Q: What does r²SCAN+rVV10 give for a (110)-oriented orthorhombic ZnSe$_{2}$O$_{5}$ surface [No. 60]?
A: The surface energy γ is 0.55 J m⁻².

Q: What does r2SCAN meta-GGA give for a (0001)-oriented 2H-TaNaS$_{2}$ surface (same facet, different termination)?
A: The surface energy γ is 0.73 J m⁻².

Task: estimate the r2SCAN meta-GGA result for the (11-20) surface of Zn2ScSbO6 [R3].
Answer: surface energy γ 1.52 J m⁻²

Q: What does r2SCAN meta-GGA give for the (101) surface of NiSb2 [Pnnm] (no spin)?
A: The surface energy γ is 0.62 J m⁻².